{"formula": "Zn2InSb2", "sg": "I4/mmm", "xc": "LDA", "remark": "doubtful: it includes the strain energy of another functional's geometry", "ΔHf [eV/atom]": 0.09}
{"formula": "Ru2Co5", "sg": "R-3m", "xc": "r²SCAN", "ΔHf [eV/atom]": 0.12}
{"formula": "Ta5In11", "sg": "P4mm", "xc": "r²SCAN", "ΔHf [eV/atom]": 0.23}
{"formula": "Ag2CuNTe4", "sg": "P-42c", "xc": "MACE-MPA-0 (machine-learned potential)", "ΔHf [eV/atom]": 0.26}
{"formula": "Sb2Te3", "sg": "R-3c", "xc": "r²SCAN", "ΔHf [eV/atom]": -0.02, "observed": "Sb2Te3 (R-3m): formation enthalpy -14 kcal/mol (reduced to 298 K from high-temperature data, EMF)"}
{"formula": "Mg3Sn3S2Te4", "sg": "P4mm", "xc": "PBEsol", "ΔHf [eV/atom]": -0.59}
{"formula": "Ge2PbC2", "sg": "Ima2", "xc": "PBEsol", "ΔHf [eV/atom]": 0.71}
{"formula": "Mg2NiCd", "sg": "Fm-3m", "xc": "MACE-MPA-0 (machine-learned potential)", "ΔHf [eV/atom]": -0.07}
{"formula": "Na2BeSnP2", "sg": "P3m1", "xc": "SevenNet-l3i5 (machine-learned potential)", "ΔHf [eV/atom]": -0.37}
{"formula": "C10H9BrN2O", "sg": "P-1", "xc": "r2SCAN+D3(BJ)", "ΔHf [eV/atom]": -0.13}
{"formula": "SrIrRu", "sg": "Imma", "xc": "r²SCAN", "ΔHf [eV/atom]": 0.01}
{"formula": "Ga2Al4N5As", "sg": "Cm", "xc": "r2SCAN+D3(BJ)", "remark": "doubtful: it includes the strain energy of another functional's geometry", "ΔHf [eV/atom]": -1.05}